Computed values

Within r2SCAN, cubic SrTiO3 (Pm-3m) with Hf on 12.5% of the Ti sites (2.1×10²¹ cm⁻³) (periodic array of neutral dopants, at the undoped r2SCAN lattice, no spin-orbit coupling) (remark: not checked against measurements; forms that distort the whole host were lower) is found to have a shift of the lowest split CBM level upon doping of 0.053 eV, a lowest-sublevel spectral weight of the split conduction band minimum (CBM) of 72 %, a shift of the second-lowest split CBM level upon doping of 0.444 eV and a spectral weight (split conduction band edge, 2nd-lowest level) of 25 %. oxygen-doped cubic BN (space group F-43m), 3.12% N-site substitution, 2.7×10²¹ cm⁻³ (periodic dopants in charge state q = 0, undoped lattice parameters from r2SCAN, w/o SOC) was studied in TASK on r2SCAN geometries (remark: not checked against measurements), where its shift of the lowest split CBM level upon doping equals -0.655 eV, its lowest-sublevel spectral weight of the split conduction band minimum (CBM) equals 31 %, its shift of the second-lowest split CBM level upon doping equals 0.075 eV and its spectral weight (split conduction band edge, 2nd-lowest level) equals 67 %. Within TASK on r2SCAN+rVV10 geometries, 2H-WSe2:Re (P63/mmc, [Re] = 3.2×10²⁰ cm⁻³, 2% of W sites) (bulk van der Waals crystal, ordered neutral dopants, lattice fixed at undoped-host r2SCAN+rVV10 values, mm2 (C2v) site, without spin-orbit coupling) (remark: not checked against measurements; another form is close in energy, and other methods may prefer it) is found to have a dopant-induced energy shift of the lowest level arising from conduction-band-edge splitting in the majority-spin channel of -0.528 eV, a majority-spin spectral weight of the lowest CBM sublevel of 8 %, a doping-induced shift of the second-lowest majority-spin CBM sublevel of 0.018 eV and a spectral weight of the second-lowest CBM-derived level (majority spin) of 87 %. Within r2SCAN, Ge_P-doped InAlP2 (P-4m2) at 6.25% site fraction, 1.4×10²¹ Ge/cm³ (atomically ordered alloy, neutral dopants on a regular lattice, r2SCAN cell of the dopant-free crystal, SOC off) (remark: not checked against measurements) is found to have a shift due to doping of the lowest-lying minority-spin state of the split conduction band minimum (CBM) of 0.033 eV, a spectral weight of the lowest level of the split conduction band edge (minority spin) of 47 %, a doping-induced energy shift of the second-lowest CBM sublevel, minority spin of 0.086 eV and a spectral weight of the 2nd-lowest sublevel of the split CB edge for minority spin of 49 %. Within r2SCAN on r2SCAN+rVV10 geometries, 2H-WS2 (P63/mmc) with Hf on 4.17% of the W sites (7.7×10²⁰ cm⁻³) (bulk layered crystal, periodic array of neutral dopants, at the undoped r2SCAN+rVV10 lattice, no spin-orbit coupling) (remark: not checked against measurements; its carriers just fill a band of the ordered array, and might be free in a random alloy) is found to have a shift of the lowest split CBM level upon doping of -0.024 eV, a lowest-sublevel spectral weight of the split conduction band minimum (CBM) of 22 %, a shift of the second-lowest split CBM level upon doping of 0.033 eV, a spectral weight (split conduction band edge, 2nd-lowest level) of 34 %, a ΔE on doping (3rd-lowest sublevel of the split CB edge) of 0.102 eV and a third-lowest split CB-edge level spectral weight of 38 %. Zn2SnO4 (P4122) with W on 12.5% of the Zn sites (3.1×10²¹ cm⁻³) (periodic array of neutral dopants, site beside 6 O, at the undoped r2SCAN lattice, site symmetry 2, no spin-orbit coupling) was studied in HSE06 on r2SCAN geometries (remark: not checked against measurements), where its dopant-induced energy shift of the lowest level arising from conduction-band-edge splitting in the majority-spin channel equals -0.853 eV, its majority-spin spectral weight of the lowest CBM sublevel equals 7 %, its doping-induced shift of the second-lowest majority-spin CBM sublevel equals -0.370 eV, its spectral weight of the second-lowest CBM-derived level (majority spin) equals 41 %, its shift upon doping of the third-lowest split CB-edge level, spin-majority equals -0.317 eV and its majority-spin spectral weight of the third-lowest level of the split bottom of the conduction band equals 50 %. InSb:N (F-43m, N_N = 4.5×10²⁰ cm⁻³, 3.12% of Sb sites) (non-SOC calculation, ordered array of charge-neutral dopants, undoped r2SCAN+rVV10 cell parameters) was studied in LAK on r2SCAN geometries (remark: not checked against measurements; the doped cell's gap is inverted; the doped cell is a semimetal), where its shift of the lowest split CBM level upon doping equals -0.585 eV, its lowest-sublevel spectral weight of the split conduction band minimum (CBM) equals 58 %, its shift of the second-lowest split CBM level upon doping equals 0.428 eV and its spectral weight (split conduction band edge, 2nd-lowest level) equals 30 %. Within HSE06 on r2SCAN geometries, tin-doped diamond (Fd-3m, 0.781% of C sites substituted, 1.4×10²¹ cm⁻³) (periodic dopants in charge state q = 0, undoped lattice parameters from r2SCAN, w/o SOC) (remark: not checked against measurements) is found to have a shift of the lowest split CBM level upon doping of -0.035 eV, a lowest-sublevel spectral weight of the split conduction band minimum (CBM) of 52 %, a shift of the second-lowest split CBM level upon doping of 0.006 eV and a spectral weight (split conduction band edge, 2nd-lowest level) of 43 %. P-4m2 GaAlAs2 with 3.4×10²⁰ Si atoms/cm³ occupying 3.12% of the Ga positions (atomically ordered alloy, neutral dopants on a regular lattice, r2SCAN cell of the dopant-free crystal, SOC off) was studied in TASK on r2SCAN geometries (remark: not checked against measurements), where its shift of the lowest split CBM level upon doping equals -0.134 eV, its lowest-sublevel spectral weight of the split conduction band minimum (CBM) equals 40 %, its shift of the second-lowest split CBM level upon doping equals -0.044 eV and its spectral weight (split conduction band edge, 2nd-lowest level) equals 48 %. Within r2SCAN on r2SCAN+rVV10 geometries, 2H-MoS2:F (P63/mmc, [F] = 3.7×10²⁰ cm⁻³, 1% of S sites) (bulk layered crystal, periodic neutral dopants, undoped r2SCAN+rVV10 lattice, site symmetry m, no SOC) (remark: not checked against measurements; another form is close in energy, and other methods may prefer it) is found to have a dopant-induced energy shift of the lowest level arising from conduction-band-edge splitting in the majority-spin channel of -0.019 eV, a majority-spin spectral weight of the lowest CBM sublevel of 72 %, a doping-induced shift of the second-lowest majority-spin CBM sublevel of 0.031 eV and a spectral weight of the second-lowest CBM-derived level (majority spin) of 16 %. Within TASK on r2SCAN geometries, R3m InGaZnO4 with 25% of the Zn atoms replaced by Tl (3.1×10²¹ cm⁻³) (gallium and zinc occupying different crystal layers, neutral dopant superlattice, r2SCAN cell parameters of the undoped host, SOC excluded) (remark: not checked against measurements; its carriers are neither clearly free nor bound; the conduction band edge is ill-defined) is found to have a dopant-induced energy shift of the lowest level arising from conduction-band-edge splitting in the majority-spin channel of -1.003 eV, a majority-spin spectral weight of the lowest CBM sublevel of 72 %, a doping-induced shift of the second-lowest majority-spin CBM sublevel of 1.434 eV and a spectral weight of the second-lowest CBM-derived level (majority spin) of 26 %. HfS2, P-3m1 phase, with 2.08% of Hf replaced by V (3.1 × 10^20 cm^-3) (layered bulk, neutral dopants in a periodic supercell, undoped r2SCAN+rVV10 lattice parameters, without SOC) was studied in TASK on r2SCAN+rVV10 geometries (remark: not checked against measurements), where its shift due to doping of the lowest-lying minority-spin state of the split conduction band minimum (CBM) equals -0.232 eV, its spectral weight of the lowest level of the split conduction band edge (minority spin) equals 13 %, its doping-induced energy shift of the second-lowest CBM sublevel, minority spin equals 0.021 eV and its spectral weight of the 2nd-lowest sublevel of the split CB edge for minority spin equals 82 %. Within r2SCAN on r2SCAN+rVV10 geometries, 2H-MoSe2:Cl (P63/mmc, [Cl] = 6.7×10²⁰ cm⁻³, 2.08% of Se sites) (bulk van der Waals crystal, ordered neutral dopants, lattice fixed at undoped-host r2SCAN+rVV10 values, 3m site, without spin-orbit coupling) (remark: not checked against measurements; another form is close in energy, and other methods may prefer it; the conduction band edge is ill-defined) is found to have a dopant-induced energy shift of the lowest level arising from conduction-band-edge splitting in the majority-spin channel of -0.151 eV, a majority-spin spectral weight of the lowest CBM sublevel of 33 %, a doping-induced shift of the second-lowest majority-spin CBM sublevel of -0.048 eV, a spectral weight of the second-lowest CBM-derived level (majority spin) of 12 %, a shift upon doping of the third-lowest split CB-edge level, spin-majority of -0.001 eV and a majority-spin spectral weight of the third-lowest level of the split bottom of the conduction band of 49 %. InSb (F-43m) with Si on 1.56% of the In sites (2.3×10²⁰ cm⁻³) (periodic array of neutral dopants, at the undoped r2SCAN+rVV10 lattice, no spin-orbit coupling) was studied in LAK on r2SCAN geometries (remark: not checked against measurements), where its shift of the lowest split CBM level upon doping equals -0.103 eV, its lowest-sublevel spectral weight of the split conduction band minimum (CBM) equals 89 %, its shift of the second-lowest split CBM level upon doping equals 0.415 eV and its spectral weight (split conduction band edge, 2nd-lowest level) equals 9 %. Within HSE06 on r2SCAN geometries, the Fd-3m germanium host with cadmium impurities at 3.12% occupancy of the Ge site (1.4×10²¹ cm⁻³) (periodic neutral impurities, r2SCAN lattice of the undoped host, spin-orbit coupling neglected, conduction band minimum taken at the L point) (remark: not checked against measurements) is found to have a shift of the lowest split CBM level upon doping of 0.062 eV, a lowest-sublevel spectral weight of the split conduction band minimum (CBM) of 71 %, a shift of the second-lowest split CBM level upon doping of 0.454 eV and a spectral weight (split conduction band edge, 2nd-lowest level) of 15 %. Within LAK on r2SCAN geometries, GaSb (F-43m) with S on 3.12% of the Sb sites (5.5×10²⁰ cm⁻³) (periodic array of neutral dopants, at the undoped r2SCAN+rVV10 lattice, no spin-orbit coupling) (remark: not checked against measurements) is found to have a shift of the lowest split CBM level upon doping of -0.436 eV, a lowest-sublevel spectral weight of the split conduction band minimum (CBM) of 45 %, a shift of the second-lowest split CBM level upon doping of 0.058 eV and a spectral weight (split conduction band edge, 2nd-lowest level) of 49 %. Within LAK on r2SCAN geometries, R3m InGaZnO4 with 25% of the Zn atoms replaced by Pb (3.1×10²¹ cm⁻³) (host crystal with unmixed Ga and Zn layers at its undoped r2SCAN lattice constants, regularly spaced neutral dopants on sites with mirror symmetry only, without spin-orbit effects) (remark: not checked against measurements; the host is distorted throughout the cell; the conduction band edge is ill-defined) is found to have a shift of the lowest split CBM level upon doping of -1.458 eV, a lowest-sublevel spectral weight of the split conduction band minimum (CBM) of 50 %, a shift of the second-lowest split CBM level upon doping of 0.994 eV and a spectral weight (split conduction band edge, 2nd-lowest level) of 47 %. 2H-MoSe2 (P63/mmc) with Cl on 1.56% of the Se sites (5.0×10²⁰ cm⁻³) (bulk layered crystal, periodic array of neutral dopants, at the undoped r2SCAN+rVV10 lattice, site symmetry 3m, no spin-orbit coupling) was studied in r2SCAN on r2SCAN+rVV10 geometries (remark: not checked against measurements; another form is close in energy, and other methods may prefer it), where its shift of the lowest split CBM level upon doping equals -0.068 eV, its lowest-sublevel spectral weight of the split conduction band minimum (CBM) equals 60 %, its shift of the second-lowest split CBM level upon doping equals -0.010 eV and its spectral weight (split conduction band edge, 2nd-lowest level) equals 32 %. Within HSE06 on r2SCAN geometries, 4H-SiC (space group P6₃mc) in which S replaces 2.78% of the C atoms (1.3×10²¹ cm⁻³) (periodic array of neutral dopants, hexagonal site beside 4 Si, at the undoped r2SCAN lattice, site symmetry m, no SOC) (remark: not checked against measurements; another form is close in energy, and other methods may prefer it; the conduction band edge is ill-defined) is found to have a shift of the lowest split CBM level upon doping of -0.940 eV, a lowest-sublevel spectral weight of the split conduction band minimum (CBM) of 29 %, a shift of the second-lowest split CBM level upon doping of -0.073 eV, a spectral weight (split conduction band edge, 2nd-lowest level) of 47 %, a ΔE on doping (3rd-lowest sublevel of the split CB edge) of 0.422 eV and a third-lowest split CB-edge level spectral weight of 20 %. Within HSE06 on r2SCAN geometries, AlN in the P63mc structure containing 6.7×10²⁰ oxygen impurities per cubic centimeter on 1.39% of the nitrogen lattice positions (periodic dopants in charge state q = 0, undoped lattice parameters from r2SCAN, w/o SOC) (remark: not checked against measurements; its carriers are neither clearly free nor bound) is found to have a shift of the lowest split CBM level upon doping of -0.244 eV, a lowest-sublevel spectral weight of the split conduction band minimum (CBM) of 87 %, a shift of the second-lowest split CBM level upon doping of 0.451 eV and a spectral weight (split conduction band edge, 2nd-lowest level) of 10 %. Within TASK on r2SCAN+rVV10 geometries, HfS2 (P-3m1) with 2.08% Br substitution for S (6.2×10²⁰ cm⁻³) (layered bulk, neutral dopants in a periodic supercell, undoped r2SCAN+rVV10 lattice parameters, without SOC) (remark: not checked against measurements) is found to have a shift of the lowest split CBM level upon doping of -0.080 eV, a lowest-sublevel spectral weight of the split conduction band minimum (CBM) of 27 %, a shift of the second-lowest split CBM level upon doping of -0.019 eV, a spectral weight (split conduction band edge, 2nd-lowest level) of 62 %, a ΔE on doping (3rd-lowest sublevel of the split CB edge) of 0.136 eV and a third-lowest split CB-edge level spectral weight of 9 %. InP:B (F-43m, N_B = 6.1×10²⁰ cm⁻³, 3.12% of In sites) (non-SOC calculation, ordered array of charge-neutral dopants, undoped r2SCAN+rVV10 cell parameters) was studied in HSE06 on r2SCAN geometries (remark: not checked against measurements), where its shift of the lowest split CBM level upon doping equals -0.151 eV, its lowest-sublevel spectral weight of the split conduction band minimum (CBM) equals 89 %, its shift of the second-lowest split CBM level upon doping equals 0.619 eV and its spectral weight (split conduction band edge, 2nd-lowest level) equals 9 %. Within TASK on r2SCAN geometries, Se_P-doped InAlP2 (P-4m2) at 3.12% site fraction, 6.8×10²⁰ Se/cm³ (atomically ordered alloy, neutral dopants on a regular lattice, r2SCAN cell of the dopant-free crystal, SOC off) (remark: not checked against measurements) is found to have a shift of the lowest split CBM level upon doping of -0.174 eV, a lowest-sublevel spectral weight of the split conduction band minimum (CBM) of 45 %, a shift of the second-lowest split CBM level upon doping of 0.021 eV and a spectral weight (split conduction band edge, 2nd-lowest level) of 50 %. InAs (F-43m) at a substitutional Pb doping level of 5.6×10²⁰ cm⁻³ (In-site dopant fraction x = 3.12%) (periodically arranged neutral impurities, cell dimensions from r2SCAN+rVV10 for the undoped crystal, no spin-orbit interaction) was studied in LAK on r2SCAN geometries (remark: not checked against measurements; its carriers are neither clearly free nor bound; the conduction band edge is ill-defined), where its dopant-induced energy shift of the lowest level arising from conduction-band-edge splitting in the majority-spin channel equals -0.300 eV, its majority-spin spectral weight of the lowest CBM sublevel equals 66 %, its doping-induced shift of the second-lowest majority-spin CBM sublevel equals 0.346 eV and its spectral weight of the second-lowest CBM-derived level (majority spin) equals 31 %.